Computed values

Cd2SeSO6 [Pm] by PBEsol -> mass density 5.476 g cm⁻³, mean distance to the closest neighbouring atom 1.760 Å, lattice parameter a 4.174 Å, lattice parameter b 5.349 Å, cell parameter along the c axis 6.116 Å, cell angle beta (conventional cell) 106.4 deg
orthorhombic GeC$_{2}$O$_{6}$ [C222] by r2SCAN -> mass density 3.391 g cm⁻³, mean distance to the closest neighbouring atom 1.418 Å, lattice parameter a 4.438 Å, lattice parameter b 8.258 Å, cell parameter along the c axis 5.148 Å, average distance from the C site to its 4 nearest neighbors 1.389 Å
tetragonal ScYAl$_{2}$N$_{4}$ [P4/mmm] by r2SCAN -> mass density 4.564 g cm⁻³, mean distance to the closest neighbouring atom 2.136 Å, lattice parameter a 3.164 Å, cell parameter along the c axis 8.863 Å, average distance from the Y site to its 6 nearest neighbors 2.264 Å
trigonal NbW$_{2}$TaSe$_{8}$ [P3m1] by PBE+D3(BJ) -> mass density 8.566 g cm⁻³, mean distance to the closest neighbouring atom 2.565 Å, lattice parameter a 3.351 Å, cell parameter along the c axis 25.39 Å, average distance from the Ta site to its 6 nearest neighbors 2.581 Å
monoclinic As$_{2}$Sb$_{2}$S$_{3}$Te$_{3}$ [Cm] by PBEsol -> mass density 5.571 g cm⁻³, mean distance to the closest neighbouring atom 2.626 Å, lattice parameter a 19.42 Å, lattice parameter b 3.951 Å, cell parameter along the c axis 6.839 Å, cell angle beta (conventional cell) 97.61 deg
YLu2AlN4 [R3m] by r2SCAN -> mass density 8.753 g cm⁻³, mean distance to the closest neighbouring atom 2.290 Å, lattice parameter a 3.282 Å, cell parameter along the c axis 31.84 Å, average distance from the Lu site to its 6 nearest neighbors 2.342 Å
HfNiSi2 [P4/mmm] by PBEsol -> mass density 8.721 g cm⁻³, mean distance to the closest neighbouring atom 2.683 Å, lattice parameter a 3.883 Å, cell parameter along the c axis 3.704 Å, average distance from the Hf site to its 12 nearest neighbors 2.704 Å
trigonal In$_{2}$SeS [P3m1] by PBE+D3(BJ) -> mass density 5.093 g cm⁻³, mean distance to the closest neighbouring atom 2.601 Å, lattice parameter a 3.965 Å, cell parameter along the c axis 16.32 Å, average distance from the In site to its 4 nearest neighbors 2.650 Å